decomposition of adsorbed HCOOH to adsorbed HCO and adsorbed OH on Mo(110) with 5.3 preadsorbed Br atoms per nm², cell cross-section 1.12 nm^2 by RPBE//rev-vdW-DF2 (remark: the layer rearranges into a higher form than its reference, and a lower one may exist) => activation barrier for the back reaction starting from separately adsorbed products 1.50 eV, difference in gas-referenced transition-state energy between the covered and clean surfaces (covered − clean) 0.93 eV